{"formula": "monoclinic ZnBa2O3 (001)", "sg": "#15", "case": "thickness t = 18.7 Å", "xc": "LDA", "remark": "doubtful: it includes the strain energy of another functional's geometry", "surface formation energy [J/m^2]": 1.12}
{"formula": "tetragonal AgCo3 (100)", "sg": "#139", "case": "thickness t = 5.5 Å", "xc": "PBE", "surface formation energy [J/m^2]": 1.79}
{"formula": "HfZrO4", "sg": "Cmmm", "case": "(100) surface, 3.4 Å film", "xc": "AM05", "remark": "doubtful: it includes the strain energy of another functional's geometry", "surface formation energy [J/m^2]": 2.09}
{"formula": "orthorhombic ordered Ba0.5Ca0.5Si2 (110)", "sg": "#20", "case": "thickness t = 6.5 Å", "xc": "PET-MAD-S 1.6 (machine-learned potential)", "surface formation energy [J/m^2]": 0.62}
{"formula": "hexagonal InY2 (11-20)", "sg": "#194", "case": "thickness t = 5.3 Å", "xc": "vdW-DF-C09", "surface formation energy [J/m^2]": 1.23}
{"formula": "monoclinic ordered Mg0.6Zn0.4O (100)", "sg": "#12", "case": "thickness t = 4.3 Å", "xc": "PBE", "remark": "doubtful: it includes the strain energy of another functional's geometry", "surface formation energy [J/m^2]": 2.51}
{"formula": "orthorhombic MoW2Si6 (010)", "sg": "#69", "case": "thickness t = 15.7 Å", "xc": "PBE", "surface formation energy [J/m^2]": 2.44}
{"formula": "orthorhombic NiCo2Fe3 (100)", "sg": "#65", "case": "thickness t = 7.8 Å", "xc": "PBE", "surface formation energy [J/m^2]": 2.19}
{"formula": "cubic TaC (001)", "case": "thickness t = 8.9 Å", "xc": "PET-OMAD-S (machine-learned potential)", "surface formation energy [J/m^2]": 1.63, "experiment": "TaC (phase not stated): mean surface energy = 1.29 J/m² (1373 K)"}
{"formula": "hexagonal WC", "sg": "P-6m2", "case": "(11-20) surface, 7.3 Å film", "xc": "SevenNet-l3i5 (machine-learned potential)", "surface formation energy [J/m^2]": 4.99, "experiment": "WC (P-6m2): mean surface energy = 2.8 J/m²"}
{"formula": "rhombohedral InCuO2 (11-20)", "sg": "#160", "case": "thickness t = 5.2 Å", "xc": "PBE", "surface formation energy [J/m^2]": 0.67}
{"formula": "hexagonal AuScSi (11-20)", "sg": "#187", "case": "thickness t = 6.3 Å", "xc": "r2SCAN", "surface formation energy [J/m^2]": 1.56}
{"formula": "monoclinic AlIn2As3 (010)", "sg": "#9", "case": "thickness t = 12.8 Å", "xc": "MACE-MPA-0 (machine-learned potential)", "surface formation energy [J/m^2]": 0.53}
{"formula": "monoclinic Sc5YN6 (100)", "sg": "#12", "case": "thickness t = 14.3 Å", "xc": "LDA", "surface formation energy [J/m^2]": 3.17}
{"formula": "tetragonal ZrSiS (100)", "sg": "#129", "case": "thickness t = 8.8 Å", "xc": "LDA", "surface formation energy [J/m^2]": 1.96}
{"formula": "monoclinic ordered In0.8Ga0.2P0.8As0.2 (010)", "sg": "#8", "case": "thickness t = 6.2 Å", "xc": "SCAN", "remark": "doubtful: it includes the strain energy of another functional's geometry", "surface formation energy [J/m^2]": 0.75}
{"formula": "tetragonal Ni2HfSi2 (100)", "sg": "#139", "case": "thickness t = 3.7 Å", "xc": "PBEsol", "surface formation energy [J/m^2]": 2.31}
{"formula": "orthorhombic W3SiGe5 (010)", "sg": "#42", "case": "thickness t = 21.2 Å", "xc": "BLYP", "remark": "doubtful: it includes the strain energy of another functional's geometry", "surface formation energy [J/m^2]": 0.93}
{"formula": "rhombohedral NiPd (11-20)", "sg": "#166", "case": "thickness t = 5.3 Å", "xc": "PBE", "remark": "doubtful: it includes the strain energy of another functional's geometry", "surface formation energy [J/m^2]": 1.92}
{"formula": "B11 ZrAg", "sg": "P4/nmm", "case": "(001) surface, 13.1 Å film", "xc": "PBEsol", "surface formation energy [J/m^2]": 2.49}
{"formula": "trigonal AuLi2Mg3 (10-10)", "sg": "#164", "case": "thickness t = 8.0 Å", "xc": "PBEsol", "surface formation energy [J/m^2]": 0.89}
{"formula": "rock-salt PbSe", "sg": "Fm-3m", "case": "(110) surface, 19.2 Å film", "xc": "PET-MAD-S 1.6 (machine-learned potential)", "surface formation energy [J/m^2]": 0.39}
{"formula": "tetragonal Al4CoRh2Ru (110)", "sg": "#99", "case": "thickness t = 10.4 Å", "xc": "PET-OMat-S (machine-learned potential)", "surface formation energy [J/m^2]": 1.97}
{"formula": "body-centered cubic Nb (110)", "case": "thickness t = 9.4 Å", "xc": "PBEsol", "remark": "doubtful: it includes the strain energy of another functional's geometry", "surface formation energy [J/m^2]": 2.31, "experiment": "Nb (Im-3m): mean surface energy = 2.1 J/m² (high temperature, printed temperature unit doubtful)"}